Simulation summary

An O atom (neighbours Ga at 1.84 Å (which has 4 O), Ga at 1.92 Å (4 O), In at 2.09 Å (5 O); 2.4 Å from the defect) at an O vacancy (charge +2; the missing O was bonded to 2 In and 1 Ga; nearest metals In at 2.2 Å, In at 2.2 Å, Ga at 2.3 Å, Ga at 3.5 Å and Ga at 3.5 Å) in amorphous In-Ga oxide (In:Ga = 1:1) (1 eV broadening, energy scale calibrated to ZnO's measured peak) was studied in LAK with a full core hole on r2SCAN geometries (remark: not checked against measurements; a learned potential made the glass), where its maximum cross-section σ_max of the 1st of 3 O K-edge absorption peaks equals 1.00 Mb, its peak absorption cross section at the oxygen K edge (2nd peak out of 3) equals 0.85 Mb and its O K-edge XANES peak cross-section (peak 3 of 3) equals 0.72 Mb.
Within r2SCAN+rVV10//rev-vdW-DF2, CH3CH2CH2CH3/C54-TiSi2(111) (Si-terminated) (remark: the same calculation in rev-vdW-DF2 missed its lab check on binding energies) is found to have a harmonic-oscillator adsorption free energy at 10 Pa, 200 °C of 0.74 eV, a harmonic-oscillator adsorption free energy at 10 Pa, 300 °C of 0.95 eV and a harmonic-oscillator adsorption free energy at 10 Pa, 400 °C of 1.17 eV.
A surface Ta atom (bonded to 5 N, and to N of the adsorbate; 0.6 Å below the adsorbate-free surface's top heavy atom; one of 2 alike) beside intact adsorbed SiMe2(NMe2)2 on distorted form of the adsorbate-free c-TaN(100) surface (adsorbed at an areal density of 0.65/nm²) was studied in r2SCAN+rVV10 (remark: the thin slab distorts; the surface is metastable, as it has a lower form; partly dissociated, with a bond stretched by over 18%), where its shortest Ta–N bond length equals 2.20 angstrom, its distance from Ta to its farthest bonded N neighbor equals 2.32 angstrom and its Ta–N bond length to the adsorbate equals 2.29 angstrom.
C atoms randomly occupying interstitial sites in Ti [P63/mmc, no. 194] (12.0 for every 100 atomic sites of the perfect crystal) was studied in DFT-PBEsol, where its typical nearest-neighbour C–C separation equals 3.27 angstrom, its typical d_NN(C→Ti) equals 2.07 angstrom and its typical nearest-neighbour Ti–Ti separation equals 2.84 angstrom.